Simulation summary

Tl2PtS2 [Immm] by r2SCAN+rVV10 => B_0 48 GPa
GdPd2Ga [Pnma] by r²SCAN => B_0 115 GPa
NaTh7 [Fm-3m] by r2SCAN+rVV10 => B_0 53 GPa
TiAuAl [P63/mmc], treated as non-magnetic by r²SCAN => B_0 144 GPa
Ti3Cd2C2 [R-3m] by r²SCAN => B_0 128 GPa
Li3NO4 [Pmn21] by r²SCAN => B_0 81 GPa
OsZn5 [P63/mmc] by r²SCAN => B_0 130 GPa
Ta2CN [R3m] by r²SCAN => B_0 334 GPa
CoO(OH) [Pmn21] by r2SCAN+U => B_0 228 GPa
Cs3Mg2ZnBi3 [Pmmn] by r2SCAN+rVV10 => B_0 20 GPa
Tc2OsRh2 [R3m] by r²SCAN => B_0 326 GPa
La3Sb [Pm-3m] by r²SCAN => B_0 49 GPa
AlAsO3 [Pnma] by r2SCAN+rVV10 => B_0 176 GPa
ZrV2C2 [P21212] by PBE => B_0 216 GPa
ordered Hg0.5Cd0.5Se [P-4m2] by r²SCAN => B_0 51 GPa
CsTlPb2F6 [R3] by r2SCAN+rVV10 => B_0 33 GPa
LaBiSb4 [P21/m] by r²SCAN => B_0 40 GPa
YAgSb2 [P4/nmm] by r²SCAN => B_0 70 GPa
SrNiRhSi2 [I-4m2] by r²SCAN => B_0 79 GPa
BaTi3Pb5 [P6/mmm], no spin by r²SCAN => B_0 61 GPa
Y3C4S [I4/mmm] by r²SCAN => B_0 99 GPa
La3B2N4 [Immm] by PBE => B_0 136 GPa
ErIr2B2 [Fddd] by PBE => B_0 200 GPa
ScBeB [P63/mmc] by r²SCAN => B_0 134 GPa
Y2NiAuAl6 [P4mm] by r²SCAN => B_0 99 GPa
VIrPt2 [P4/mmm] by r²SCAN => B_0 283 GPa
LiTaO2F2 [I-4m2] by r2SCAN+rVV10 => B_0 87 GPa
RhAsS [F-43m] by r²SCAN => B_0 145 GPa
Ni3ZnN [Pm-3m] by r²SCAN => B_0 216 GPa
ScTiNi2Si2 [Pmn21] by r²SCAN => B_0 161 GPa
CrBO3 [R-3c] by PBE => B_0 192 GPa
CuGe2O5(OH) [Pmn21] by r2SCAN+rVV10 => B_0 205 GPa